{"compound": "WIn6O12", "space_group": "R-3", "method": "HSE", "calculated smallest valence-to-conduction band separation at the same k-point [eV]": 3.78, "calculated SOC-corrected band gap [eV]": 3.71, "ρ [g/cc]": 7.58, "formation energy with respect to competing phases [meV atom⁻¹]": 30}
{"compound": "In3AgSb2Te2", "space_group": "P-4m2", "method": "HSE", "calculated smallest valence-to-conduction band separation at the same k-point [eV]": 0.39}